A Zn atom (bonded to 4 O; 3.20 Å from the defect) at an O vacancy (charge +2; the missing O was bonded to 3 In and 1 Zn; nearest metals Zn at 2.1 Å, In at 2.5 Å, In at 2.8 Å, In at 2.9 Å and Zn at 3.2 Å) in a-InGaZnO (In:Ga:Zn = 5:1:3) was studied in r²SCAN (remark: not checked against measurements; a learned potential made the glass; includes a lasting rearrangement of the glass; without the cell's charged background, about 0.2 eV higher per unit of positive charge; with the core hole its sign may differ), where its Zn 1s BE shift (initial state only) vs. mean Zn BE of the defect-free film equals -0.14 eV and its Zn 1s binding energy shift in the initial-state approximation, relative to the same atom without the defect equals -0.01 eV. A Zn atom (bonded to 4 O; 2.47 Å from the defect) at an O vacancy holding one H (charge -1; as H on metal; the missing O was bonded to 1 In and 2 Zn; nearest metals Zn at 1.2 Å, In at 1.9 Å, Zn at 2.1 Å, Ga at 3.1 Å and Zn at 3.7 Å) in amorphous InGaZnO4 of low density (5.53 g/cm³) was studied in r²SCAN (remark: not checked against measurements; a learned potential made the glass; metals trap two of the electrons, and in HSE06 such forms are almost never as stable as charge +1; includes a lasting rearrangement of the glass; without the cell's charged background, about 0.2 eV higher per unit of positive charge; with the core hole its sign may differ), where its Zn 1s BE shift (initial state only) vs. mean Zn BE of the defect-free film equals 0.40 eV and its Zn 1s binding energy shift in the initial-state approximation, relative to the same atom without the defect equals 0.13 eV. A Zn atom (bonded to 4 O; 3.33 Å from the defect) at an O vacancy (charge 0; the missing O was bonded to 1 In, 1 Ga and 1 Zn; nearest metals In at 1.1 Å, Zn at 1.8 Å, Ga at 2.9 Å, Zn at 3.1 Å and Zn at 3.3 Å) in a-InGaZnO (In:Ga:Zn = 1:1:4) was studied in r²SCAN (remark: not checked against measurements; a learned potential made the glass; with the core hole its sign may differ), where its Zn 1s BE shift (initial state only) vs. mean Zn BE of the defect-free film equals 0.19 eV and its Zn 1s binding energy shift in the initial-state approximation, relative to the same atom without the defect equals -0.12 eV. Within r²SCAN, a Zn atom (bonded to 4 O; 3.15 Å from the defect) at an O vacancy (charge 0; the missing O was bonded to 2 Ga and 1 Zn; nearest metals Ga at 1.6 Å, Ga at 1.6 Å, Zn at 2.4 Å, Zn at 3.2 Å and Zn at 3.6 Å) in a-InGaZnO (In:Ga:Zn = 1:1:2) (remark: not checked against measurements; a learned potential made the glass; with the core hole its sign may differ) is found to have a Zn 1s BE shift (initial state only) vs. mean Zn BE of the defect-free film of 0.04 eV and a Zn 1s binding energy shift in the initial-state approximation, relative to the same atom without the defect of 0.09 eV. Within r²SCAN, a Zn atom (bonded to 5 O; to 4 O without the defect; 1.85 Å from the defect) at an O vacancy (charge +2; the missing O was bonded to 3 In and 1 Zn; nearest metals Zn at 1.9 Å, In at 1.9 Å, In at 2.6 Å, In at 2.9 Å and In at 3.0 Å) in amorphous In-Ga-Zn oxide (In:Ga:Zn = 3:1:2) (remark: not checked against measurements; a learned potential made the glass; without the cell's charged background, about 0.2 eV higher per unit of positive charge; with the core hole its sign may differ) is found to have a Zn 1s BE shift (initial state only) vs. mean Zn BE of the defect-free film of -0.18 eV and a Zn 1s binding energy shift in the initial-state approximation, relative to the same atom without the defect of -0.45 eV. A Zn atom (bonded to 4 O; 3.46 Å from the defect) at an O vacancy holding one H (charge +1; as H on metal; the missing O was bonded to 3 In and 1 Zn; nearest metals Zn at 2.0 Å, In at 2.2 Å, In at 2.2 Å, In at 2.7 Å and Zn at 3.3 Å) in a-In-Zn-O (cation ratio In:Zn = 1:1) was studied in r²SCAN (remark: not checked against measurements; a learned potential made the glass; without the cell's charged background, about 0.2 eV higher per unit of positive charge; with the core hole its sign may differ), where its Zn 1s BE shift (initial state only) vs. mean Zn BE of the defect-free film equals -0.32 eV and its Zn 1s binding energy shift in the initial-state approximation, relative to the same atom without the defect equals -0.06 eV. A Zn atom (bonded to 4 O; 2.67 Å from the defect) at interstitial H (charge -1; as a hydroxyl; nearest metals Zn at 2.3 Å, Zn at 2.3 Å, Zn at 2.4 Å, Zn at 2.5 Å and Zn at 2.7 Å) in amorphous In-Zn oxide (In:Zn = 1:3) was studied in r²SCAN (remark: not checked against measurements; a learned potential made the glass; it may ionize in a larger cell; metals trap two of the electrons, and in HSE06 such forms are almost never as stable as charge +1; includes a lasting rearrangement of the glass; without the cell's charged background, about 0.2 eV higher per unit of positive charge; with the core hole its sign may differ), where its Zn 1s BE shift (initial state only) vs. mean Zn BE of the defect-free film equals 0.00 eV and its Zn 1s binding energy shift in the initial-state approximation, relative to the same atom without the defect equals -0.18 eV. A Zn atom (bonded to 4 O; 3.39 Å from the defect) at an O vacancy holding one H (charge -1; as H on metal; the missing O was bonded to 1 In, 1 Ga and 1 Zn; nearest metals Zn at 1.8 Å, In at 1.8 Å, In at 2.8 Å, In at 2.9 Å and Ga at 3.1 Å) in amorphous In-Ga-Zn oxide (In:Ga:Zn = 4:2:3) was studied in r²SCAN (remark: not checked against measurements; a learned potential made the glass; metals trap two of the electrons, and in HSE06 such forms are almost never as stable as charge +1; without the cell's charged background, about 0.2 eV higher per unit of positive charge; with the core hole its sign may differ), where its Zn 1s BE shift (initial state only) vs. mean Zn BE of the defect-free film equals -0.18 eV and its Zn 1s binding energy shift in the initial-state approximation, relative to the same atom without the defect equals -0.13 eV. A Zn atom (bonded to 4 O; 3.37 Å from the defect) at interstitial H (charge -1; as H on metal; nearest metals Zn at 1.6 Å, In at 2.1 Å, Zn at 2.6 Å, Zn at 3.2 Å and Zn at 3.2 Å) in a-In-Zn-O (cation ratio In:Zn = 1:5) was studied in r²SCAN (remark: not checked against measurements; a learned potential made the glass; usually not the lowest form at this charge; without the cell's charged background, about 0.2 eV higher per unit of positive charge; with the core hole its sign may differ), where its Zn 1s BE shift (initial state only) vs. mean Zn BE of the defect-free film equals 0.20 eV and its Zn 1s binding energy shift in the initial-state approximation, relative to the same atom without the defect equals -0.23 eV. A Zn atom (neighbours O at 1.94, 1.99 and 2.14 Å; H at 1.58 Å; nearest metal Zn at 2.77 Å; 1.58 Å from the defect) at an O vacancy holding one H (charge -1; as H on metal; the missing O was bonded to 2 In and 2 Zn; nearest metals Zn at 1.8 Å, In at 2.0 Å, Zn at 2.3 Å, In at 2.7 Å and In at 3.7 Å) in a-InGaZnO (In:Ga:Zn = 5:1:6) was studied in r²SCAN (remark: not checked against measurements; a learned potential made the glass; it may ionize in a larger cell; metals trap two of the electrons, and in HSE06 such forms are almost never as stable as charge +1; without the cell's charged background, about 0.2 eV higher per unit of positive charge; with the core hole its sign may differ), where its Zn 1s BE shift (initial state only) vs. mean Zn BE of the defect-free film equals 0.45 eV and its Zn 1s binding energy shift in the initial-state approximation, relative to the same atom without the defect equals 0.30 eV. A Zn atom (bonded to 3 O and 1 H; to 3 O without the defect; 2.11 Å from the defect) at an O vacancy holding two H (charge 0; as two H on metals; the missing O was bonded to 4 Zn; nearest metals Zn at 1.7 Å, Zn at 1.8 Å, Zn at 2.8 Å, Zn at 2.9 Å and Zn at 3.7 Å) in a-Ga-Zn-O (cation ratio Ga:Zn = 1:5) was studied in r²SCAN (remark: not checked against measurements; a learned potential made the glass; with the core hole its sign may differ), where its Zn 1s BE shift (initial state only) vs. mean Zn BE of the defect-free film equals 0.13 eV and its Zn 1s binding energy shift in the initial-state approximation, relative to the same atom without the defect equals -0.41 eV. Within r²SCAN, a Zn atom (bonded to 4 O; 3.80 Å from the defect) at an O vacancy holding one H (charge +1; as H on metal; the missing O was bonded to 2 In and 2 Zn; nearest metals Zn at 1.9 Å, In at 2.1 Å, In at 2.3 Å, Zn at 2.9 Å and Zn at 3.5 Å) in a-In-Zn-O (cation ratio In:Zn = 1:2) (remark: not checked against measurements; a learned potential made the glass; without the cell's charged background, about 0.2 eV higher per unit of positive charge; with the core hole its sign may differ) is found to have a Zn 1s BE shift (initial state only) vs. mean Zn BE of the defect-free film of 0.08 eV and a Zn 1s binding energy shift in the initial-state approximation, relative to the same atom without the defect of 0.04 eV.